| compound | space group | method | result |
|---|---|---|---|
| cubic NaLi3TiSe4 | P-43m, #215 | HSEsol | volume 25 Å³/atom |
| hexagonal Sc3Ni2CdAl3 | P-6, #174 | r2SCAN meta-GGA | net moment 0.0 μB/atom |